PET-MAD-S 1.6 (machine-learned potential) run on tetragonal CdPt (space group #129) finished: heat of formation = -0.19 eV per atom
HSE06 run on tetragonal Pt4Os (space group #87) finished: heat of formation = 0.05 eV per atom
PBEsol run on monoclinic AgCuY (space group #12) finished: heat of formation = -0.29 eV per atom
PBEsol run on TiW2Mo2C5 (space group P3m1) finished: heat of formation = -0.23 eV per atom